formula & space group & method & average volume per atom [Å³ per atom] \\
\hline
potassium auride & Pm$\bar{3}$m & AM05 & 29 \\
Hg3 S1 Te2 & Imm2 & r2SCAN+D4 & 32 \\
Co4 Ge1 Si3 V4 & P$\bar{4}$3m & SevenNet-l3i5 (machine-learned potential) & 14 \\
Ag1 Pt8 & P$\bar{3}$1m & r2SCAN+SOC & 15 \\
Mo1 Si1 V1 & P$\bar{6}$2m & BEEF-vdW & 14 \\
Mg3 Pt2 & C2/m & PET-OMat-S (machine-learned potential) & 19 \\
O15 Sb1 Sr5 Ta3 & P3m1 & r²SCAN & 13 \\
Cd1 P1 S1 Se2 & C2/m & HSE06+D3 & 24 \\